Simulation summary

Task: estimate the RPBE//rev-vdW-DF2 result for the reaction CoCp(CO)2* → CoCp(CO)* + CO* on Co/Si-terminated CoSi(100) precovered with 20.5 Co per nm² (cell cross-section 1.56 nm^2) (remark: may include the slab's own magnetism; no saddle was found on the path; it binds differently on the clean surface).
Answer: E_max(covered) − E_max(clean) along the proposed path, each referenced to the gas -0.44 eV